According to r2SCAN+rVV10, ordered Sn₀.₂₅Ge₀.₇₅Se₀.₇₅Te₀.₂₅ (Pm, No. 6) has a mean electron effective mass of 0.51 m_e.
According to r2SCAN, KHBr₂ (R3̄m, No. 166) has a mean electron effective mass of 0.44 m_e.
According to LDA, KHCl₂ (I4/mcm, No. 140) has a mean electron effective mass of 0.40 m_e.
At the HSE06 level, In₂AlPAs₂ (Cm, No. 8) shows a mean electron effective mass of 0.08 m_e.
According to SOGGA, La₂YCu₃O₆ (C2/m, No. 12) (remark: doubtful) has a mean electron effective mass of 0.75 m_e.
At the r2SCAN+D3(BJ)-ATM level, ordered AlP₀.₂₅As₀.₂₅Sb₀.₅ (P3m1, No. 156) shows a mean electron effective mass of 0.24 m_e.
According to PBEsol, ordered CdSiP₁.₅Sb₀.₅ (C2, No. 5) has a mean electron effective mass of 0.19 m_e.
At the vdW-DF2 level, NaHSe (I4mm, No. 107) shows a mean electron effective mass of 0.29 m_e.